First-principles data

[r2SCAN+rVV10] CsTl2CuCl5 in I4/mcm: energy of formation = -1.33 eV/atom
[r2SCAN+rVV10] cubic rubidium hexabromostannate: energy of formation = -1.40 eV/atom
[r2SCAN+rVV10] Cs2ThBrCl5 in I4mm: energy of formation = -2.46 eV/atom
[r2SCAN] hafnium in P6_3/mmc: energy of formation = 0.06 eV/atom
[r2SCAN] Y6BSe5 in C2/m: energy of formation = -1.85 eV/atom
[r2SCAN] half-Heusler MgAuSn: energy of formation = -0.47 eV/atom
[r2SCAN] CuAg6Au12 in R-3: energy of formation = -0.03 eV/atom
[r2SCAN+rVV10] Re2O3Cl7 in P2_1/c: energy of formation = -1.13 eV/atom
[r2SCAN] Y2Ir2Ga3 in C2/m: energy of formation = -0.86 eV/atom
[r2SCAN] MgMnTiS4 in Imma: energy of formation = -1.37 eV/atom
[r2SCAN] In2Ta3Se6 in R32: energy of formation = -0.80 eV/atom
[r2SCAN] Ti12In3Bi in Pmmm: energy of formation = -0.19 eV/atom
[r2SCAN] La2Pd6B in R-3m: energy of formation = -0.76 eV/atom
[r2SCAN] ZrTi2Ru in P4/mmm: energy of formation = -0.37 eV/atom
[r2SCAN+U] Sr2CoO4 in C2/m: energy of formation = -2.27 eV/atom
[r2SCAN+U] FeV2O5 in Cmcm: energy of formation = -2.23 eV/atom
[r2SCAN] Ta4V3Rh in P4/mmm: energy of formation = -0.19 eV/atom
[r2SCAN] NaCu3MnS4 in P-43m: energy of formation = -0.61 eV/atom
[r2SCAN] Ca6Mg5Sn in Cmmm: energy of formation = -0.22 eV/atom
[r2SCAN] La2Au4GaAl3 in P-4m2: energy of formation = -0.81 eV/atom
[r2SCAN] Pd2Au5Al in Pbam: energy of formation = -0.28 eV/atom
[r2SCAN] Sr2RhAl3 in P6_3/mmc: energy of formation = -0.47 eV/atom
[r2SCAN] KTlCO3 in C2/c: energy of formation = -1.56 eV/atom
[r2SCAN] Ti2SiSb3 in P-4m2: energy of formation = -0.39 eV/atom
[r2SCAN] Sr2Pd3Ag4 in Fmmm: energy of formation = -0.38 eV/atom
[r2SCAN+rVV10] In3AlTe4 in Pmn21: energy of formation = -0.33 eV/atom
[r2SCAN] La3RhGa2 in Pnma: energy of formation = -0.70 eV/atom
[r2SCAN] La2NiPt in Amm2: energy of formation = -0.76 eV/atom
[r2SCAN+rVV10] Sn8Sb4Te3 in C2/m: energy of formation = -0.03 eV/atom
[r2SCAN] La2Rh4ZnSi3 in P-4m2: energy of formation = -1.00 eV/atom
[r2SCAN] SrCa2(PO4)2 in R-3m: energy of formation = -3.12 eV/atom
[r2SCAN+U+rVV10] CoPdCl4 in C2/c: energy of formation = -0.80 eV/atom